Simulation summary

α-quartz SiO2 (P3221), copper interstitial neighboring a substitutional nitrogen impurity at the oxygen site, charge +1, spin 1/2, about C1 symmetry, nucleus: Si with 3 O at 1.60 to 1.64 Å and 1 N at 1.68 Å, 2.77 Å from the atom with the most spin, mean of 2 alike by HSE06 (remark: the isotropic part lacks core polarization) => principal ²⁹Si hyperfine value (smallest in size) 11.0 MHz, principal ²⁹Si hyperfine value (middle in size) 12.6 MHz, principal ²⁹Si hyperfine value (largest in size) 13.3 MHz
diamond cubic Si (Fd-3m), B on Si's site next to interstitial Mn, charge +1, spin 5/2, about C3v symmetry, nucleus: Si with 1 B at 2.18 Å, 3 Si at 2.37 to 2.48 Å and 1 Mn at 2.60 Å, 2.6 Å from the atom with the most spin, mean of 3 alike by HSE06 (remark: the isotropic part lacks core polarization) => principal ²⁹Si hyperfine value (smallest in size) -1.09 MHz, principal ²⁹Si hyperfine value (middle in size) -1.36 MHz, principal ²⁹Si hyperfine value (largest in size) -5.68 MHz